| crystal | system | theory | remark | result |
|---|---|---|---|---|
| Al_Sc substitutional defect at the coincidence interface between Al3Sc(111) and O-terminated SiO2(0001) (α-quartz) | one antisite atom per 0.87 nm², 3:4 coincidence of surface cells, 30° rotation, SiO2 strained by 1.7% and 1.7% | r²SCAN | not checked against measurements; an idealized interface, with no sites tried inside the SiO2; the partner has distorted; a lower structure may exist; the conductor would break within itself first; the fracture surfaces are metastable; the bare oxygen-rich face may have a lower form | ΔE_seg^s, bulk Al3Sc substitutional site → Al3Sc fracture surface, antisite atom (negative if segregation is favored) -1.64 eV |
| substitutional Cl on the Sc site at the Al3Sc(111)/Ti(0001) coincidence interface | 0.87 nm² of interface per solute atom, supercell with 1:4 surface cells, rotation angle 0°, in-plane strains in Ti of -1.6% and -1.6% | r²SCAN | not checked against measurements; an idealized interface, with no sites tried inside the Ti; the conductor would break within itself first | free-surface segregation energy from a substitutional site in bulk Al3Sc (negative if bound) (solute on the Ti fracture surface) -4.31 eV |